{"compound": "Ag2Te2O5", "space_group": "Ima2, No. 46", "method": "r²SCAN+rVV10", "theoretical SOC-corrected minimum direct gap [eV]": 2.38}
{"compound": "Cd2IBr3", "space_group": "C2/m, No. 12", "method": "r²SCAN+rVV10", "theoretical SOC-corrected minimum direct gap [eV]": 2.75}